{"compound": "germanium (100) surface in the 2×1 reconstruction with one fluorine atom at each end of every dimer", "system": "etch step (*Ge)2GeF2 + HCl(g) → (*Ge)GeClF2 + *GeH (HCl breaking the Ge-Ge back bond; once the site has reacted with 1 F2), 1.28 nm² cell", "method": "RPBE//r2SCAN+rVV10", "remark": "r2SCAN+rVV10 missed its lab check on barriers", "activation barrier (from the adsorbed state) [eV]": 1.52, "transition-state energy (relative to the separated reactants) [eV]": 1.81, "reverse barrier [eV]": 1.32, "overall barrier (largest rise from any state to a later one) [eV]": 1.81}
{"compound": "hydroxylated wurtzite ZnO(0001) with 5.6 bridging OH/nm²", "system": "reaction O-H* + O-InMe2* → (O)2InMe* + CH4 (later ligand exchange; following O-H* + InMe3 → O-InMe2* + CH4; the grafted In is bonded to one O and one OH of the surface), 1.08 nm² cell", "method": "RPBE//r2SCAN+rVV10", "remark": "r2SCAN+rVV10 missed its lab check on barriers; may be largely strain; the polar slab has an unscreened field", "activation barrier (from an intermediate) [eV]": 1.18, "reverse barrier (largest rise from a minimum to a saddle) [eV]": 0.86}
{"compound": "clean Ge(001) 2×1", "system": "reaction SbH3(g) → SbH2* + H* (dissociative adsorption; SbH2 goes to the Ge atom and H to the Sn atom) at neighbouring atoms of two dimers in one row (bare Ge and bare Sn), 2.56 nm² cell", "method": "rev-vdW-DF2//r2SCAN+rVV10", "remark": "r2SCAN+rVV10 missed its lab check on barriers; a barrierless path may exist", "activation barrier (from the adsorbed state) [eV]": 0.45, "transition-state energy (relative to the separated reactants) [eV]": -0.16, "reverse barrier [eV]": 0.85}
{"compound": "clean Si(111)-2×2 adatom surface", "system": "reaction GeH3CH3(g) → GeH2CH3* + H* (dissociative adsorption; GeH2CH3 goes to the Si rest atom and H to the Si adatom) at an adatom and the nearest rest atom (bare Si and bare Si), 1.54 nm² cell", "method": "HSE06-D3(BJ)//r2SCAN+rVV10", "remark": "r2SCAN+rVV10 missed its lab check on barriers", "activation barrier (from the adsorbed state) [eV]": 0.77, "transition-state energy (relative to the separated reactants) [eV]": 0.30, "reverse barrier [eV]": 2.66, "overall barrier (largest rise from any state to a later one) [eV]": 0.77}
{"compound": "dimerized Si0.5Ge0.5(100)-(2×1) with all dimer atoms singly capped by hydrogen", "system": "etch step (*Ge)(*Si)Si(OH)2 + H2O(g) + H2O(g) → (*Ge)Si(OH)3 + *SiH + H2O(g) (H2O breaking the Si-Si back bond, with a second H2O as the proton's relay; once the site has reacted with 1 H2O), at the Si that starts bonded to O at 1.64, O at 1.65, Si at 2.36 and Ge at 2.41 Å, whose 2.36 Å bond breaks, 1.22 nm² cell", "method": "rev-vdW-DF2//r2SCAN+rVV10", "remark": "r2SCAN+rVV10 missed its lab check on barriers; a lower path may exist; one random arrangement of the alloy; other bonds change too; the relay never takes the proton", "activation barrier (from the adsorbed state) [eV]": 1.44, "transition-state energy (relative to the separated reactants) [eV]": 0.44, "reverse barrier (from the adsorbed products) [eV]": 2.39, "overall barrier (largest rise from any state to a later one, desorption included) [eV]": 1.44}
{"compound": "SiO2(101) surface (α-cristobalite) bearing 4.9 OH/nm² as single silanols", "system": "reaction O-H* + Co(acac)3 → O-Co(acac)2* + Hacac (first ligand exchange), 1.63 nm² cell", "method": "ωB97M-V//r2SCAN+rVV10", "remark": "r2SCAN+rVV10 missed its lab check on barriers; a structure isn't fully relaxed; its electronic state is in doubt; the saddle may be that of another motion", "activation barrier (from the adsorbed state) [eV]": 1.49, "transition-state energy (relative to the separated reactants) [eV]": 0.01, "reverse barrier (from the adsorbed products) [eV]": 1.29}
{"compound": "(110) MgF2", "system": "ligand transfer F* + AlCl(CH3)2 → CH3* + AlFCl(CH3), which hands CH3 to a top Mg atom (originally bonded to 5 F), 1.58 nm² cell", "method": "ωB97M-V//r2SCAN+rVV10", "remark": "r2SCAN+rVV10 missed its lab check on barriers; a higher saddle may lie on the way; a lower path may exist; the barrier may be largely the molecule's release from another site; the saddle may be that of another motion", "activation barrier (from the adsorbed state) [eV]": 1.56, "transition-state energy (relative to the separated reactants) [eV]": -0.36, "reverse barrier (from the adsorbed products) [eV]": 0.33}
{"compound": "β-Si3N4(0001) terminated with 6.0 NH2 and 6.0 NH groups per nm²", "system": "reaction N-HfCl3* + N2H4 → N-HfCl2(NHNH2)* + HCl (co-reactant's ligand exchange; following N-H* + HfCl4 → N-HfCl3* + HCl; the grafted Hf is bonded to one N and three NH2 of the surface), 1.50 nm² cell", "method": "HSE06-D3(BJ)//r2SCAN+rVV10", "remark": "r2SCAN+rVV10 missed its lab check on barriers; a higher saddle may lie on the way", "activation barrier (largest rise from a minimum to a saddle) [eV]": 1.20}